CoIr₂Ni (I4/mmm), Zn-for-Co substitution (ZnCo), with 20% zinc
functional: HSE06
remark: doubtful
net spin magnetisation per cell: 23.35 Bohr magnetons